First-principles data

| compound | space group | system | functional | remark | calculated band gap [eV] | experimental value |
|---|---|---|---|---|---|---|
| PdNb2 | P4/nmm | in the V2Pd lattice | DFT-r2SCAN | - | 0.00 | - |
| InCu3O2 | R-3m | - | DFT-PBEsol | - | 0.00 | - |
| HfMo2O8 | P-3m1 | -3.6% biaxial strain in the (0001) plane, other dimensions held | vdW-DF2 | - | 3.13 | - |
| AuFr2Cl5 | P4/mmm | - | DFT-HSE06 | doubtful: it relaxed to a cell whose proportions differ from the given one's by over 8% | 1.37 | - |
| PtRu | Pm-3m | in the RuAl lattice | DFT-HSE06 | - | 0.00 | - |
| Rb2YScSe4 | P2/m | +2.4% uniaxial strain along [001] | DD-r2SCANH | - | 3.07 | - |
| InZn3LaSr | P3m1 | - | DFT-HSE06 | - | 0.00 | - |
| B7N5P2 | I-4m2 | - | CAM-B3LYP | doubtful: the k-mesh, or the interpolation on it, may be too coarse | 6.98 | - |
| Rb2Li2OBr2 | I4/mmm | - | DFT-HSE06 | - | 3.32 | - |
| ordered Ba0.5Sr0.25Ca0.25Te | Cmmm | - | DFT-HSE06 | - | 2.34 | - |
| BiSeI | C2/m | in the BiSI lattice | HSE06+D3(BJ) | - | 1.50 | unstrained BiSeI (Pnma): optical gap = 1.3 eV (light polarised E parallel to c) |
| SnB2TiO6 | R-3 | -0.8% biaxial strain in the (11-20) plane | DFT (LDA) | - | 1.92 | - |
| SnAg2CuAu2 | R3m | - | DFT-r2SCAN | - | 0.00 | - |
| AlGa3N3As | P3m1 | - | HISS+SOC | - | 0.00 | - |
| chalcopyrite CdSiP2 | - | -1% isotropic strain within the (100) plane | DFT-PBEsol | - | 1.17 | unstrained CdSiP2 (chalcopyrite, I-42d): band gap = 2.2 eV (0 K) |
| Ga3Cd | P4/mmm | - | DFT-PBEsol | - | 0.00 | - |
| TlAuBr4 | C2/m | (010) biaxial strain, ε_∥ = -2.25%, ε_⊥ = 0 | rVV10 | - | 0.47 | - |
| ordered BaTeSe0.5S1.5 | Fmm2 | - | DFT-HSE06 | - | 0.00 | - |
| Zr3Sn | Pm-3m | - | SCAN+rVV10 | - | 0.00 | Zr3Sn (A15, Pm-3n): band gap = 0 eV (a metal, no gap) |
| NiCu2SiO4 | P2/m | [001] axis strained uniaxially by -1.6% | GW (G0W0@HSE06) | - | 3.42 | - |
| ZrLuSbO6 | P312 | - | HISS | - | 5.86 | - |
| ordered Hf1.5Zr0.5MoN3 | P-6m2 | - | DFT-r2SCAN | - | 0.00 | - |
| GaIn5Se3S3 | P3m1 | +2.25% isotropic strain within the (0001) plane | HSE06+D3(BJ) | - | 0.92 | - |
| ZnMg2O3 | Cc | +1.2% isotropic strain within the (001) plane | DFT-r2SCAN | - | 2.92 | - |
| ordered AlP0.5As0.25Sb0.25 | R3m | - | DFT-HSE06 | - | 0.85 | - |
| IrVNb2 | Ama2 | - | DFT-HSE06 | - | 0.00 | - |
| ordered Mg0.2Zn0.8Se0.6Te0.4 | R3m | -2% isotropic strain within the (0001) plane | r2SCAN+rVV10 | - | 1.04 | - |
| BiCaBS4 | C2/m | - | DFT (LDA) | - | 1.78 | - |
| Ti6PtSn2 | P-62m | - | PBEsol+DMFT | - | 0.00 | - |
| SrSbAs2 | C2/m | - | HISS | - | 0.83 | - |
| Ga2CO | I-42d | on the lattice of Al2CO | DFT-HSE06 | - | 3.08 | - |
| ScInN2 | P4/nmm | +0.75% biaxial strain in the (001) plane | DFT-HSE06 | - | 1.58 | - |